Simulation summary

Ga3 In1 N4 [Cm], +1% isotropic strain within the (100) plane / GGA-PBE / electron effective mass: 0.10 mₑ
CsCl-type CsI [Pm-3m], at 4 GPa / r²SCAN / electron effective mass: 0.44 mₑ; vs measured: CsI (CsCl type, Pm-3m) at ambient pressure: electron mass 0.42 m_e (band mass, not polaron mass)